First-principles data

Pd4Mg2ScCa (R-3m) was studied in r2SCAN meta-GGA, where its imaginary part of the interband dielectric function at 3 eV equals 6.2 and its imaginary part of the interband dielectric function at 5 eV equals 6.1.